Calculated properties

According to r2SCAN+rVV10, Hf$_{3}$S$_{2}$SeTe$_{3}$ in No. 146 (remark: without LO-TO splitting) has a highest optical phonon frequency at Γ of 278 cm⁻¹.